Calculated properties

* amorphous InGaZnO4 of low density (5.53 g/cm³), O atom (bonded to 1 In, 1 Ga and 1 Zn; 2.77 Å from the defect) at an O vacancy holding one H (charge -1; as H on metal; the missing O was bonded to 3 In and 1 Ga; nearest metals Zn at 1.4 Å, In at 1.8 Å, In at 2.3 Å, Ga at 3.0 Å and Ga at 3.5 Å): r2SCAN (remark: not checked against measurements; a learned potential made the glass; metals trap two of the electrons, and in HSE06 such forms are almost never as stable as charge +1; includes a lasting rearrangement of the glass; without the cell's charged background, about 0.2 eV higher per unit of positive charge; with the core hole its sign may differ) O 1s binding energy shift without final-state effects, relative to the O average in the defect-free film -0.43 eV, O 1s binding energy shift in the initial-state approximation, relative to the same atom without the defect 0.10 eV